{"compound": "Si0.5Ge0.5(100) 2×1 with a single Cl bonded to each dimer atom", "system": "etch step (*Ge)(*GeCl)(*Si)SiCl + H(g) → Si-H-Ge, with the radical bridging the two atoms whose bond has parted (H• breaking the Si-Ge back bond, from the Si side), 1.22 nm² cell", "method": "r2SCAN+rVV10", "remark": "not checked against measurements; a structure isn't fully relaxed; its electronic state is in doubt; one random arrangement of the alloy", "energy of reaction, separated reactants to product [eV]": -0.73}
{"compound": "cyclo[CH(SiH)CHCHCHCH]* → (Cp)* + SiH* on the Si/Ti-terminated C54-TiSi2(131) surface (axes a < b < c)", "method": "RPBE//rev-vdW-DF2", "remark": "not checked against measurements", "energy of reaction with all species adsorbed separately [eV]": -0.94}
{"compound": "decomposition of AlH(CH3)2* to Al(CH3)2* + H* over Al/Sc-terminated Al3Sc(111) in the presence of coadsorbed N(CH3)2 (4.3 nm⁻²)", "system": "1.16 nm² cell", "method": "r2SCAN+rVV10//rev-vdW-DF2", "remark": "this method puts whole depositions too far uphill", "energy of reaction with all species adsorbed separately [eV]": -0.26}
{"compound": "reaction SiH4* → SiH3* + H* on Si-terminated PtSi(011) (axes b < a < c) precovered with 3.8 CH3 per nm²", "system": "1.58 nm² cell", "method": "RPBE//rev-vdW-DF2", "remark": "not checked against measurements", "energy of reaction with all species adsorbed separately [eV]": -1.18}
{"compound": "reaction Hf(CH3)(NH3)Cp2* → Hf(CH3)Cp2* + NH3* on Hf/N-terminated HfN(100)", "method": "r2SCAN+rVV10//rev-vdW-DF2", "remark": "this method puts whole depositions too far uphill", "energy of reaction with all species adsorbed separately [eV]": -1.39}
{"compound": "acac* + CH3CH2OH* → Hacac* + CH3CH2O* on Cu(111)", "system": "Hacac: acetylacetone (enol), acac: acetylacetonate", "method": "optB88-vdW//rev-vdW-DF2", "remark": "not checked against measurements", "energy of reaction with all species adsorbed separately [eV]": -0.17}
{"compound": "conversion of adsorbed N2H4 to 2 NH2 adsorbates on acac/Ru(10-15) at a surface ligand density of 1.8 nm⁻²", "system": "1.69 nm² cell, acac: acetylacetonate", "method": "optB88-vdW//rev-vdW-DF2", "remark": "not checked against measurements", "energy of reaction with all species adsorbed separately [eV]": -2.00}
{"compound": "Si(100)-(2×1), with one Br on each dimer atom", "system": "etch step (*Si)2SiBr2 + F(g) → (*Si)SiBr2F + *Si• (F• breaking the Si-Si back bond; once the site has reacted with 1 Br2), 1.18 nm² cell", "method": "rev-vdW-DF2//r2SCAN+rVV10", "remark": "not checked against measurements; includes the strain of a crowded layer; one ligand starts as a bridge to another atom; other bonds change too", "reaction energy ΔE = E(product) − E(separated reactants), most favorable site found [eV]": -4.73}
{"compound": "surface reaction cyclo[CH(CH3)CH2N(CH3)2SiO](ads) → SiN(CH2CH(CH3)(O))(CH3)2(ads) on Ni(111)", "method": "r2SCAN+rVV10//rev-vdW-DF2", "remark": "not checked against measurements", "energy of reaction with all species adsorbed separately [eV]": 0.63}
{"compound": "reaction Mo((CH3)3CN)2(N(CH3)2)2* → Mo(CH3C(CH2)(CH3)N)((CH3)3CN)(N(CH3)2)2* + H* on Si-terminated Mo5Si3(110)", "method": "RPBE//rev-vdW-DF2", "remark": "this method puts whole depositions too far uphill", "energy of reaction with all species adsorbed separately [eV]": 1.19}
{"compound": "decomposition of SiH4* to SiH3* + H* over silicon-terminated tetragonal MoSi2(112) with preadsorbed iodine (6.5 atoms/nm²)", "system": "1.24 nm² cell", "method": "RPBE//rev-vdW-DF2", "remark": "not checked against measurements; the surface itself rearranges; the layer rearranges into a lower form than its reference; the layer has a lower arrangement that the search missed", "energy of reaction with all species adsorbed separately [eV]": 0.71}
{"compound": "reaction NiH(tmeda)Cl* + H* → Ni(tmeda)Cl* + H2* on Al-terminated Ni2Al3(10-11)", "system": "tmeda: tetramethylethylenediamine", "method": "r2SCAN+rVV10//rev-vdW-DF2", "remark": "this method puts whole depositions too far uphill", "energy of reaction with all species adsorbed separately [eV]": 0.98}
{"compound": "reaction Ti(CH3)2Cp2* → Ti(cyclo[CCHCHCHCH])(CH3)2(Cp)* + H* on N/Ti-terminated TiN(100)", "method": "rev-vdW-DF2", "remark": "this method puts whole depositions too far uphill", "energy of reaction with all species adsorbed separately [eV]": 0.37}
{"compound": "hydroxylated anatase-phase TiO2 (001), terminal OH site density 4.7 per nm²", "system": "reaction O-H* + O-Ti(NEtMe)3* → (O)2Ti(NEtMe)2* + HNEtMe (later ligand exchange; following O-H* + Ti(NEtMe)4 → O-Ti(NEtMe)3* + HNEtMe; the grafted Ti is bonded to one O of the surface), 1.28 nm² cell", "method": "RPBE//r2SCAN+rVV10", "remark": "not checked against measurements; may be largely strain; the starting surface has a lower form", "ΔE_rxn (separated products) [eV]": -0.82, "energy of reaction to the adsorbed products (desorption not included) [eV]": 0.06, "desorption energy of the volatile product [eV]": -0.88}
{"compound": "elementary step CH3CH2CH2CH3* → CH3CH2CH2CH2* + H* on the Al/Cu-terminated η2-CuAl(001) surface, with cell axes ordered b < c < a", "method": "r2SCAN+rVV10//rev-vdW-DF2", "remark": "not checked against measurements", "energy of reaction with all species adsorbed separately [eV]": 0.05}
{"compound": "HfAl2O5 (amorphous)", "system": "reaction Hf-O + NH3 → Hf-NH2 + H-O of one molecule with one Hf-O bond, at one 2.07 Å bond picked as typical, with the attacked Hf bonded to 7 O, and the leaving O to 1 Al and 2 Hf at angles of 109° and 114° to the bond", "method": "rev-vdW-DF2 on r2SCAN+rVV10 geometries", "remark": "the same calculation in r2SCAN+rVV10 missed its lab check on reaction energies; a learned potential made the glass; other bonds change too; the search is unsure in glasses with a metal; the molecule splits at another bond first; the attacked bond doesn't fully break", "energy of the product minus that of the free molecule plus the empty glass [eV]": 2.14}
{"compound": "Ge(100)-(2×1):H with one H per dimer atom", "system": "etch step (*Ge)2GeCl2 → the surface without it + GeCl2(g) (GeCl2 leaving; once the site has reacted with 1 HCl), 1.28 nm² cell", "method": "r2SCAN+rVV10", "remark": "this method missed its lab check on desorption", "ΔE_rxn (to separated products) [eV]": 2.62, "E_des of the gaseous product [eV]": 0.62}
{"compound": "W(110) with 0.9 F per nm² on its terrace", "system": "etch step *WOF + *F → WOF2(g) (the W is an adatom, and takes F from the terrace), 1.13 nm² cell", "method": "RPBE//r2SCAN+rVV10", "remark": "not checked against measurements", "ΔE_rxn before desorption of the products [eV]": 0.27}
{"compound": "amorphous Si2N2O with 1.7 NH2, 3.4 OH and 3.4 NH per nm²", "system": "etch step (*NH)(*O)Si(OH)2 + H2O(g) + H2O(g) → (*NH)Si(OH)3 + *OH + H2O(g) (H2O breaking the Si-O back bond, with a second H2O as the proton's relay; once the site has reacted with 1 H2O), at the Si that starts bonded to O at 1.62, O at 1.63, O at 1.66 and N at 1.71 Å, whose 1.66 Å bond breaks, 1.18 nm² cell", "method": "rev-vdW-DF2//r2SCAN+rVV10", "remark": "not checked against measurements; its edge-sharing tetrahedra may be unusually reactive; one patch of a glass that a learned potential made; one site of one small amorphous model; the surface is metastable, as it has a lower form", "E(separated products) − E(separated reactants) [eV]": 0.33, "reaction energy from separated reactants to adsorbed products [eV]": -0.28}
{"compound": "the reaction CCCHC(O)CO* → CCCHC(C)O* + O* on Rh(100)", "method": "r2SCAN+rVV10//rev-vdW-DF2", "remark": "not checked against measurements", "energy of reaction with all species adsorbed separately [eV]": 0.03}
{"compound": "reaction SiH3CH3* → CH3* + SiH3* on Si-terminated CoSi2(111) precovered with 3.6 CO per nm²", "system": "1.12 nm² cell", "method": "optB88-vdW//rev-vdW-DF2", "remark": "not checked against measurements", "energy of reaction with all species adsorbed separately [eV]": -0.36}
{"compound": "the reaction CH3C(CH2)N* → CH2C(CH2)N* + H* on Al-terminated NiAl(100)", "method": "RPBE//rev-vdW-DF2", "remark": "not checked against measurements", "energy of reaction with all species adsorbed separately [eV]": -0.79}
{"compound": "reaction Hf(CH3)2Cp2* → Hf(CH3)2(Cp)* + (Cp)* on Si-terminated HfSi(210) (axes b < c < a)", "method": "rev-vdW-DF2", "remark": "this method puts whole depositions too far uphill", "energy of reaction with all species adsorbed separately [eV]": -1.24}
{"compound": "the reaction Ta(CH3OH)(CH3O)2(NH2)* → Ta(CH3O)2(NH2)* + CH3OH* on N-terminated ε-TaN(10-11)", "method": "optB88-vdW//rev-vdW-DF2", "remark": "this method puts whole depositions too far uphill", "energy of reaction with all species adsorbed separately [eV]": -0.59}